Calculated properties

According to r2SCAN, trigonal BiGaInCl in P3m1, no. 156 (lattice parameters set to InGaSbCl values) has an electronic density of states near the Fermi level (within about 0.2 eV) of 0.314 states/eV per atom.
At the r2SCAN level, WSiC2 in Cm (-1.6% biaxial strain in the (001) plane) shows a longest Si–neighbour distance in the first coordination sphere of 1.935 Å and an out-of-plane strain normal to (001) of 0.905 %.
At the PBEsol level, tetragonal CuAuSb in P4/nmm, no. 129 shows a V/N of 18 Å^3/atom.
According to PET-OMAD-S (machine-learned potential), InScN2 in I-42d has an elastic constant C44 of 61.77 GPa, a Poisson's ratio (Voigt–Reuss–Hill average) of 0.358, a longitudinal wave speed cL in a polycrystal of 6.058 km/s, a polycrystalline transverse sound velocity of 2.850 km/s and a θD from the mean sound velocity of 388.7 K.
According to PBEsol, antifluorite dirubidium sulfide in Fm-3m, no. 225 (pressure: 3 GPa) has a static εr of 5.
At the MACE-MPA-0 (machine-learned potential) level, trigonal NiPdSi in P3m1, no. 156 shows a K0 of 141 GPa.
At the LDA level, hexagonal HgSnS2 in P-6m2, no. 187 (remark: doubtful: it includes the strain energy of another functional's geometry) shows an enthalpy of formation of -0.1 eV/atom.
At the LDA level, tetragonal SnCuAg in I4/mmm, no. 139 (-1.2% uniaxial deformation along [110]) shows an electronic density of states near the Fermi level (within about 0.2 eV) of 0.313 states/eV per atom.